First-principles data

GGA-PBEsol run on molybdenum monophosphide [I41md, #109], (110) surface plane, 6.8 Å slab finished: density of states within about 0.2 eV of the Fermi energy = 0.811 states/eV per atom